DFT results

Ge [Fd-3m], Ge primary knock-on atom (PKA), PKA coordinated by 4 Ge, 144-atom supercell, 0 K, recoil direction [-1 0.19 0], 47° from the direction to a bonded neighbor, impact parameter 1.5 Å with the Ge atom 4.5 Å ahead, single trajectory, PKA energy 20.6 eV by r²SCAN (remark: not checked against measurements) => maximum potential energy along the trajectory relative to the perfect crystal 17.77 eV
zinc-blende GaAs [F-43m], Ga_As defect, charge -1, spin 1/2, about C3v symmetry, nucleus: As with 4 Ga at 2.45 to 2.46 Å, 4.1 Å from the atom with the most spin, mean of 3 alike by PBEsol on HSE06 geometries => ⁷⁵As nuclear quadrupole coupling constant 15.1 MHz, spin density integrated over the atom's Voronoi cell 0.042 electrons
alpha-quartz SiO2 [P3221], Hg on Si's site, net spin 0 μB at charge 0 and 1 μB at charge -1, in a metastable form at charge 0 by HISS (remark: a lower electronic state was found; one vibration describes it poorly; such values missed their lab check) => Huang–Rhys factor S for relaxation in charge state 0 from the geometry of charge state -1 73, effective phonon energy ħΩ in charge state 0, along the 0/-1 configuration coordinate 14 meV, Huang–Rhys factor S for relaxation in charge state -1 from the geometry of charge state 0 97, effective phonon energy ħΩ in charge state -1, along the 0/-1 configuration coordinate 14 meV, emission bandwidth at 0 K for electron capture by a center of charge 0 0.50 eV, PL FWHM (0 K, hole capture, initial charge -1) 0.50 eV
In-Zn-O in the amorphous phase (In:Zn at. ratio 1:1), Zn atom (neighbours O at 1.94, 1.99, 2.07 and 2.21 Å; H at 1.78 Å; nearest metal In at 3.05 Å; 1.78 Å from the defect) at interstitial H (charge 0; as H on metal; nearest metals Zn at 1.7 Å, Zn at 1.8 Å, In at 2.4 Å, Zn at 3.2 Å and In at 3.3 Å) by LAK on r2SCAN geometries (remark: a learned potential made the glass; the structure isn't a minimum in HSE06; the isotropic part lacks core polarization; this form is never the stable one in HSE06) => isotropic value of the ⁶⁷Zn hyperfine A tensor -39.9 MHz, smallest-magnitude principal component of the zinc-67 hyperfine interaction -31.6 MHz, intermediate-magnitude principal component of the zinc-67 hyperfine interaction -34.1 MHz, principal value of A(⁶⁷Zn) with the largest magnitude -53.9 MHz
Mo2C [Pbcn], ruthenium diffusion by exchange with a vacancy, on the Mo site, paired with a V_Mo, axes a < c < b, rich limits from the pure elements or spontaneous vacancy formation, competing phases ignored by RPBE on r2SCAN geometries (remark: the same calculation in r2SCAN missed its lab check; a lower path may be missing; diffusion in real samples may be far faster) => Ea for diffusion, equilibrium cv, Mo-rich 4.73 eV, Ea for diffusion, equilibrium cv, C-rich 4.46 eV
pristine (001) facet of C54-type TiSi2, W atom (in F4W; bonded to 4 F, and to 2 Si of the surface) of reacted WF6 (split into F4W (on Si and Ti), F (on Si and Ti) and F (on Ti)), 0.64 nm⁻² coverage by r2SCAN ΔSCF on r2SCAN+rVV10 geometries (remark: not checked against measurements; the thin slab distorts; the surface is metastable, as it has a lower form; other products may be lower; less sure for a transition metal in a compound) => shift in W 4f7/2 core ionisation energy (binding energy plus adsorbate-free surface work function) relative to tungsten attached to 6 F in WF6 gas -9.24 eV, initial-state component of the W 4f7/2 XPS chemical shift with respect to W coordinated by 6 F in gaseous WF6, after addition of the adsorbate-free substrate's work function -4.69 eV, screening contribution to the W 4f7/2 binding energy shift with respect to W bound to 6 F in gaseous WF6, with the work function of the adsorbate-free surface added -4.55 eV
pristine W(110), Hf atom (in Cl3Hf; bonded to 3 Cl, and to 4 W of the surface) of the adsorbed product of the step HfCl4 → HfCl3* + Cl*, 0.88 nm⁻² coverage by r2SCAN+rVV10 (remark: the product may have lower forms) => d_min(Hf–Cl) 2.34 Å, max. Hf-Cl bond distance 2.43 Å, length of the shortest bond from hafnium to surface tungsten 2.76 Å, longest Hf–W(surf) bond length 3.32 Å, Δz above the uppermost heavy atom of the adsorbate-free surface 2.4 Å
thermal ALD of NiSi on Ni/Si-terminated NiSi(111) from NiCp(NO), then SiH2I2, doses: 10 Pa for 2 s then 100 Pa for 10 s, with 5 s purges by a mean-field microkinetic model on RPBE//rev-vdW-DF2 (worse than guessing on published processes) (remark: this model missed its lab check; the model has no sink for the precursor's carbon, so any that stays limits growth; some by-products' volatility is assumed; saturation is unsure, as dense layers rebuild the surface; no growth of NiSi, with solid Si3N4 favoured; that may be false, as this functional puts deposition too far uphill; not yet steady) => net growth per cycle (GPC) of Ni at 100 °C 0.00 atoms/nm², net growth per cycle (GPC) of Si at 100 °C 0.00 atoms/nm², net growth per cycle (GPC) of Ni at 300 °C 0.029 atoms/nm², net growth per cycle (GPC) of Si at 300 °C 0.030 atoms/nm²
gas-phase dissociation Ru(PhEt)(dmbd) → Ru(dmbd) + PhEt, PhEt: ethylbenzene, dmbd: 2,3-dimethylbutadiene by B2GP-PLYP-D3(BJ)//ωB97X-D3(BJ) (remark: not checked against measurements) => BDE at 0 K 3.60 eV
amorphous 1:1:4 indium-gallium-zinc oxide, Zn atom (bonded to 4 O; to 5 O without the defect; 2.49 Å from the defect) at an O vacancy holding one H (charge +1; as H on metal; the missing O was bonded to 1 Ga and 3 Zn; nearest metals Ga at 1.7 Å, Zn at 1.9 Å, Zn at 2.5 Å, Zn at 2.6 Å and Zn at 3.2 Å) by r²SCAN (remark: such values missed their lab check; a learned potential made the glass; includes a lasting rearrangement of the glass) => ⁶⁷Zn C_Q 24.3 MHz, EFG asymmetry parameter η 0.33
polar orthorhombic HfO2 whose cation sites are 6.25% Y and 3.12% Ti, with 1.56% of the O sites vacant to compensate, unstressed, one Hf29Y2TiO63 SQS, uniform polarization inversion, SA-type oxygen displacement across the cation planes, Pbcm structure on the path by r2SCAN+rVV10 => volume per cation site (TS) 32.82 Å3, theoretical bandgap (at the transition state) 3.25 eV
amorphous In-Ga-Zn oxide (In:Ga:Zn = 1:4:1), Ga atom (bonded to 5 O at 1.84 to 2.27 Å), defect-free, quenched sample 1 by LAK on r2SCAN geometries (remark: such values missed their lab check; a learned potential made the glass) => NQCC C_Q for Ga-71 -15.4 MHz